amorphous Si3N4 with 4.3 NH2 and 4.3 NH per 100 Å² of surface, reaction [C6H4N3]* + Hf(NMe2)4 → NMe2* + [C6H4N3]Hf(NMe2)3 (Hf(NMe2)4 = tetrakis(dimethylamido)hafnium) at a full inhibitor layer of benzotriazole (bound by benzotriazole + NH2* → C6H4N3* + NH3; 3.4 per nm²), less one molecule per cell,, 1.16 nm² cell | ωB97M-V//r2SCAN+rVV10 (remark: not checked against measurements; from a constrained structure, not a true saddle; its edge-sharing tetrahedra may be unusually reactive; one patch of a glass that a learned potential made; the slab has a lower form; the top may be a constrained point on the way into the layer) | transition-state level, with the zero of energy at the separated reactants 0.45 eV
bare W(110), reaction Ru(tmm)(CO)3 → Ru(tmm)(CO)2* + CO* (Ru(tmm)(CO)3 = tricarbonyl(trimethylenemethane)ruthenium) at a full inhibitor layer of butanethiol (bound by BuSH → C4H9* + S* + ½ H2; 2.7 per nm²), less one molecule per cell,, 1.48 nm² cell | optB88-vdW//r2SCAN+rVV10 (remark: not checked against measurements; an unconfirmed saddle; the inhibitors move aside, over an unknown barrier) | transition-state level, with the zero of energy at the separated reactants -2.53 eV | transition-state energy relative to the adsorbed state 0.95 eV | transition-state energy difference between the inhibited and uninhibited surfaces (inhibited − uninhibited, each at its best site) 2.03 eV
amorphous SiO2 of low density, reaction Si-O + HF → Si-F + H-O of one molecule with one Si-O bond, lowest found in a search over such bonds | r2SCAN on r2SCAN+rVV10 geometries (remark: barely checked against measurements; the glass is a bond-switching model; probably about 0.2 eV too low, to judge by coupled cluster on molecules; the attacked bond doesn't fully break) | energy of the activated complex relative to the free gas and the bare glass 0.46 eV
P-doped silica glass (PSG, atomic P/Si = 1/8, Si32P4O74 supercell), reaction Si-O + HF → Si-F + H-O of one molecule with one Si-O bond, at one 1.61 Å bond picked as typical, with the attacked Si bonded to 4 O, and the leaving O to 2 Si at an angle of 162° to the bond | r2SCAN+rVV10 (remark: barely checked against measurements; the glass is a bond-switching model; probably about 0.2 eV too low, to judge by coupled cluster on molecules; a higher saddle may lie on the way) | energy of the activated complex relative to the free gas and the bare glass 1.19 eV | activation energy relative to the molecule's lowest-energy state next to the bond 1.95 eV